Ge3Si7 (Cm) (-2.4% uniaxial strain along [010], other dimensions held) was studied in RPBE, where its electron band mass equals 0.26 m_e.

Within DFT (LDA), ZrS2O6 (Pa-3) is found to have an electron band mass of 1.10 m_e.